At the r2SCAN meta-GGA level, SnCu5P (P4/mmm) shows an unscreened free-electron (Drude) plasma energy of 5.66 eV, a minimum unscreened plasma energy over polarizations of 5.24 eV, a lowest bulk plasmon energy of 15.50 eV, an opaque-surface solar absorptance α_sol of 42 %, a daylight transmittance of a 10 nm film of 32 % and an energy width ΔE of the hyperbolic window of 0.00 eV.
According to r2SCAN meta-GGA, Ni2TiSr (P4/mmm) has an unscreened free-electron (Drude) plasma energy of 3.80 eV, a minimum unscreened plasma energy over polarizations of 2.53 eV, a lowest bulk plasmon energy of 11.80 eV, a localized surface plasmon resonance quality factor −ε_1/ε_2 at 633 nm of 0.35, an opaque-surface solar absorptance α_sol of 42 % and a daylight transmittance of a 10 nm film of 32 %.
According to r2SCAN meta-GGA, AlRu4Sc3 (Pmmm) has an unscreened free-electron (Drude) plasma energy of 5.28 eV, a minimum unscreened plasma energy over polarizations of 4.45 eV, a lowest bulk plasmon energy of 14.32 eV, a localized surface plasmon resonance quality factor −ε_1/ε_2 at 633 nm of 0.13, an opaque-surface solar absorptance α_sol of 39 % and a daylight transmittance of a 10 nm film of 44 %.
At the r2SCAN+rVV10 level, Y8Ge3PTe4 (R-3m) shows an unscreened free-electron (Drude) plasma energy of 2.70 eV, a minimum unscreened plasma energy over polarizations of 2.47 eV, a lowest bulk plasmon energy of 0.71 eV, a width of the transparent region above the plasmon frequency of 0.01 eV, an opaque-surface solar absorptance α_sol of 64 % and a daylight transmittance of a 10 nm film of 41 %.
According to r2SCAN meta-GGA, Ta4Ge2C (Pbam) has an unscreened free-electron (Drude) plasma energy of 3.49 eV, a minimum unscreened plasma energy over polarizations of 3.15 eV, a lowest bulk plasmon energy of 20.94 eV, an opaque-surface solar absorptance α_sol of 47 %, a daylight transmittance of a 10 nm film of 23 % and an energy width ΔE of the hyperbolic window of 0.00 eV.
At the r2SCAN meta-GGA level, Sn2IrMg8 (Immm) shows an unscreened free-electron (Drude) plasma energy of 3.86 eV, a minimum unscreened plasma energy over polarizations of 3.55 eV, a lowest bulk plasmon energy of 12.62 eV, an opaque-surface solar absorptance α_sol of 40 %, a daylight transmittance of a 10 nm film of 11 % and an energy width ΔE of the hyperbolic window of 0.00 eV.
At the r2SCAN meta-GGA level, Ta4NiPt (P4/mcc) shows an unscreened free-electron (Drude) plasma energy of 3.28 eV, a minimum unscreened plasma energy over polarizations of 2.84 eV, a lowest bulk plasmon energy of 17.98 eV, an opaque-surface solar absorptance α_sol of 41 %, a daylight transmittance of a 10 nm film of 20 % and an energy width ΔE of the hyperbolic window of 0.00 eV.
According to r2SCAN+rVV10, Y6C2Bi3 (I4/mmm) has an unscreened free-electron (Drude) plasma energy of 1.98 eV, a minimum unscreened plasma energy over polarizations of 0.88 eV, a lowest bulk plasmon energy of 14.35 eV, an opaque-surface solar absorptance α_sol of 62 %, a daylight transmittance of a 10 nm film of 35 % and an energy width ΔE of the hyperbolic window of 0.00 eV.
At the r2SCAN meta-GGA level, Ba2Mg3Ag (R-3m) shows an unscreened free-electron (Drude) plasma energy of 3.39 eV, a minimum unscreened plasma energy over polarizations of 3.29 eV, a lowest bulk plasmon energy of 8.33 eV, a localized surface plasmon resonance quality factor −ε_1/ε_2 at 633 nm of 1.1, an opaque-surface solar absorptance α_sol of 32 % and a daylight transmittance of a 10 nm film of 41 %.
According to r2SCAN meta-GGA, GaVTi2 (P4/mmm) has an unscreened free-electron (Drude) plasma energy of 2.77 eV, a minimum unscreened plasma energy over polarizations of 2.50 eV, a lowest bulk plasmon energy of 17.20 eV, an opaque-surface solar absorptance α_sol of 46 %, a daylight transmittance of a 10 nm film of 19 % and an energy width ΔE of the hyperbolic window of 0.00 eV.
At the r2SCAN meta-GGA level, AlGaCa (P-6m2) shows an unscreened free-electron (Drude) plasma energy of 5.28 eV, a minimum unscreened plasma energy over polarizations of 4.04 eV, a lowest bulk plasmon energy of 13.22 eV, an opaque-surface solar absorptance α_sol of 40 %, a daylight transmittance of a 10 nm film of 23 % and an energy width ΔE of the hyperbolic window of 0.62 eV.
At the r2SCAN meta-GGA level, Ga5AuMg (P4/mmm) shows an unscreened free-electron (Drude) plasma energy of 7.87 eV, a minimum unscreened plasma energy over polarizations of 7.75 eV, a lowest bulk plasmon energy of 13.81 eV, a localized surface plasmon resonance quality factor −ε_1/ε_2 at 633 nm of 0.77, an opaque-surface solar absorptance α_sol of 18 % and a daylight transmittance of a 10 nm film of 12 %.
According to r2SCAN meta-GGA, AuBe5-type Ni5Zr has an unscreened free-electron (Drude) plasma energy of 2.67 eV, a lowest bulk plasmon energy of 9.62 eV, a localized surface plasmon resonance quality factor −ε_1/ε_2 at 633 nm of 0.43, an opaque-surface solar absorptance α_sol of 36 %, a daylight transmittance of a 10 nm film of 22 % and an average interband dielectric loss factor ε″ over the 800–2500 nm band of 63.
According to r2SCAN meta-GGA, Ti4Nb4Ru (Fmmm) has an unscreened free-electron (Drude) plasma energy of 3.46 eV, a minimum unscreened plasma energy over polarizations of 3.30 eV, a lowest bulk plasmon energy of 10.24 eV, a localized surface plasmon resonance quality factor −ε_1/ε_2 at 633 nm of 0.13, an opaque-surface solar absorptance α_sol of 35 % and a daylight transmittance of a 10 nm film of 19 %.
At the r2SCAN meta-GGA level, Au2Ni7La3 (R-3m) shows an unscreened free-electron (Drude) plasma energy of 2.50 eV, a minimum unscreened plasma energy over polarizations of 2.08 eV, a lowest bulk plasmon energy of 9.27 eV, a localized surface plasmon resonance quality factor −ε_1/ε_2 at 633 nm of 0.08, an opaque-surface solar absorptance α_sol of 40 % and a daylight transmittance of a 10 nm film of 22 %.
At the r2SCAN meta-GGA level, NbZn7 (Fm-3m) shows an unscreened free-electron (Drude) plasma energy of 5.10 eV, a lowest bulk plasmon energy of 13.50 eV, an opaque-surface solar absorptance α_sol of 43 %, a daylight transmittance of a 10 nm film of 27 % and an average interband dielectric loss factor ε″ over the 800–2500 nm band of 29.